{"formula": "Pd2Pt3Ag", "sg": "P4/mmm", "xc": "DFT (r2SCAN)", "absorption of a small sphere in water (400 to 700 nm) [μm²/μm³]": 14, "absorption of a small sphere in water (700 to 1350 nm) [μm²/μm³]": 2.7}